Formula; Symmetry; Method; Remark; Electron effective mass m* [m_0]
Ga2AlAsSb2; P3m1, trigonal; PBE; doubtful: the gap is so narrow that the bands may be inverted; 0.05